{"compound": "bare Cu(111) surface", "system": "(benzene)(1,3-cyclohexadiene)ruthenium adsorbed on a full inhibitor layer of butanethiol (bound by BuSH → C4H9S* + ½ H2; 6.1 per nm²), 1.48 nm² cell", "method": "r2SCAN+rVV10", "remark": "not checked against measurements", "E_ads of the molecule (negative = bound) [eV]": -0.38}
{"compound": "bare W(110) surface", "system": "H2O adsorbed on a full inhibitor layer of CF3COOH (bound by CF3COOH → C2OF3* + O* + ½ H2; 3.4 per nm²), 1.48 nm² cell", "method": "optB88-vdW//r2SCAN+rVV10", "remark": "r2SCAN+rVV10 missed its lab check on layers' densities and losses", "E_ads of the molecule (negative = bound) [eV]": -0.83}
{"compound": "bare (100) face of TiN", "system": "MoCl5 adsorbed on a full inhibitor layer of benzaldehyde (bound by benzaldehyde → benzaldehyde*; 2.2 per nm²), 1.78 nm² cell", "method": "optB88-vdW//r2SCAN+rVV10", "remark": "not checked against measurements", "E_ads of the molecule (negative = bound) [eV]": -3.83}
{"compound": "amorphous Si3N4 surface with 4.3 NH2 nm⁻² and 4.3 NH nm⁻²", "system": "tris(acetylacetonato)iridium adsorbed, 2.33 nm² cell", "method": "rev-vdW-DF2//r2SCAN+rVV10", "remark": "not checked against measurements; one patch of a glass that a learned potential made; the slab has a lower form", "E_ads of the molecule (negative = bound) [eV]": -0.89}
{"compound": "clean C54-TiSi2(001) surface", "system": "dimethylbis(methylcyclopentadienyl)hafnium adsorbed, 1.57 nm² cell", "method": "r2SCAN+rVV10", "remark": "not checked against measurements; includes a rearrangement of the surface; the slab has a lower form", "E_ads of the molecule (negative = bound) [eV]": -1.75}
{"compound": "product state of O-H* + MoOCl4 → O-MoOCl3* + HCl on hydroxylated monoclinic ZrO2(-111) (4.5 bridging OH nm⁻²)", "system": "H2 adsorbed, 1.33 nm² cell", "method": "optB88-vdW//r2SCAN+rVV10", "remark": "not checked against measurements", "E_ads of the molecule (negative = bound) [eV]": -0.18}
{"compound": "amorphous HfO2 with 6.7 OH per nm²", "system": "Hf(NO3)4 adsorbed on a full inhibitor layer of bis(dimethylamino)dimethylsilane (bound by SiMe2(NMe2)2 + H* → SiC4H12N* + C2H7N; 1.7 per nm²), 1.19 nm² cell", "method": "r2SCAN+rVV10", "remark": "not checked against measurements; one patch of a glass that a learned potential made", "E_ads of the molecule (negative = bound) [eV]": -0.64}
{"compound": "methylated amorphous SiO2 (a model of SiOCH), with 2.8 Si-CH3 and 1.4 OH per nm², carrying the product of O-H* + Mo(cht)(CO)3 → O-Mo(CO)3(cht·H)*", "system": "H2 adsorbed, 1.45 nm² cell", "method": "HSE06-D3(BJ)//r2SCAN+rVV10", "remark": "not checked against measurements; one patch of a glass that a learned potential made; the precursor's own reaction is doubtful; the slab may have a lower form", "E_ads of the molecule (negative = bound) [eV]": -0.09}
{"compound": "bare Ru(0001) surface", "system": "tetrakis(dimethylamido)hafnium adsorbed on a full inhibitor layer of CF3C2H4SH (bound by CF3C2H4SH → C3H4SF3* + ½ H2; 5.7 per nm²), less one molecule per cell,, 1.57 nm² cell", "method": "rev-vdW-DF2//r2SCAN+rVV10", "remark": "not checked against measurements; the reference layer relaxed to a lower form", "E_ads of the molecule (negative = bound) [eV]": -0.43}
{"compound": "hydroxyl-covered wurtzite ZnO(0001) (bridging OH coverage 5.6 nm⁻²)", "system": "tetrakis(dimethylamido)hafnium adsorbed on a full inhibitor layer of aniline (bound by aniline + OH* → C6H6N* + H2O; 4.9 per nm²), less one molecule per cell,, 1.44 nm² cell", "method": "r2SCAN+rVV10", "remark": "not checked against measurements; the polar slab has an unscreened field", "E_ads of the molecule (negative = bound) [eV]": -0.70}
{"compound": "native cobalt oxide, modelled as wurtzite CoO(0001) with 5.7 bridging OH/nm²", "system": "H2O adsorbed on a full inhibitor layer of (dimethylamino)trimethylsilane (bound by SiMe3(NMe2) + H* → SiC3H9* + C2H7N; 2.8 per nm²), 1.40 nm² cell", "method": "HSE06-D3(BJ)//r2SCAN+rVV10", "remark": "r2SCAN+rVV10 missed its lab check on layers' densities and losses; includes a rearrangement of the surface", "E_ads of the molecule (negative = bound) [eV]": -0.53}
{"compound": "amorphous MoO3 slab with a surface OH density of 4.1 per nm², modeling the native oxide on molybdenum", "system": "tricarbonyl(trimethylenemethane)ruthenium adsorbed on a full inhibitor layer of aniline (bound by aniline + OH* → C6H6N* + H2O; 2.7 per nm²), less one molecule per cell,, 1.46 nm² cell", "method": "rev-vdW-DF2//r2SCAN+rVV10", "remark": "not checked against measurements; one patch of a glass that a learned potential made", "E_ads of the molecule (negative = bound) [eV]": -0.86}
{"compound": "Si(100) (2×1) reconstructed surface with every dimer atom capped by one H", "system": "bis(tert-butylimido)bis(dimethylamido)molybdenum adsorbed, 2.36 nm² cell", "method": "HSE06-D3(BJ)//r2SCAN+rVV10", "remark": "not checked against measurements", "E_ads of the molecule (negative = bound) [eV]": -0.84}
{"compound": "disordered RuO2 layer on Ru(0001), with 3.8 OH per nm² (a model of ruthenium's native oxide)", "system": "bis(ethylcyclopentadienyl)ruthenium adsorbed on a full inhibitor layer of aniline (bound by aniline + OH* → C6H6N* + H2O; 3.8 per nm²), 1.57 nm² cell", "method": "r2SCAN+rVV10", "remark": "not checked against measurements; one patch of a glass that a learned potential made", "E_ads of the molecule (negative = bound) [eV]": -0.67}
{"compound": "Mo(110) with a (2×1) overlayer of 0.5 ML O in threefold hollow sites", "system": "tricarbonyl(trimethylenemethane)ruthenium adsorbed on a full inhibitor layer of butanethiol (bound by BuSH → C4H9S* + ½ H2; 5.0 per nm²), 1.82 nm² cell", "method": "r2SCAN+rVV10", "remark": "not checked against measurements", "E_ads of the molecule (negative = bound) [eV]": -0.56}
{"compound": "H/Si0.5Ge0.5(100)-(2×1) (two H per dimer, one on each atom)", "system": "Si3H8 adsorbed, 1.22 nm² cell", "method": "rev-vdW-DF2//r2SCAN+rVV10", "remark": "not checked against measurements; one random arrangement of the alloy", "E_ads of the molecule (negative = bound) [eV]": -0.45}
{"compound": "bare cubic TaN(100), distorted", "system": "MoCl5 adsorbed on a full inhibitor layer of (dimethylamino)trimethylsilane (bound by SiMe3(NMe2) → SiC5H14N* + ½ H2; 1.9 per nm²), 1.54 nm² cell", "method": "r2SCAN+rVV10", "remark": "not checked against measurements; its electronic state is in doubt; the ideal slab's distortion is peculiar to this cell", "E_ads of the molecule (negative = bound) [eV]": -6.67}
{"compound": "bare Ir(111) surface", "system": "Mo(CO)6 adsorbed, 1.02 nm² cell", "method": "optB88-vdW//r2SCAN+rVV10", "remark": "not checked against measurements", "E_ads of the molecule (negative = bound) [eV]": -0.50}
{"compound": "H/4H-SiC(0001) (one H on every first-layer Si)", "system": "(cyclopentadienyl)tris(dimethylamido)hafnium adsorbed, 0.98 nm² cell", "method": "HSE06-D3(BJ)//r2SCAN+rVV10", "remark": "not checked against measurements; on the hexagonally stacked one of this polytype's two terraces", "E_ads of the molecule (negative = bound) [eV]": -0.80}
{"compound": "amorphous TiO2 with 4.1 OH per 100 Å² of surface", "system": "TiCl4 adsorbed on a full inhibitor layer of (dimethylamino)trimethylsilane (bound by SiMe3(NMe2) + H* → SiC3H9* + C2H7N; 3.4 per nm²), 1.46 nm² cell", "method": "r2SCAN+rVV10", "remark": "not checked against measurements; one patch of a glass that a learned potential made", "E_ads of the molecule (negative = bound) [eV]": -1.14}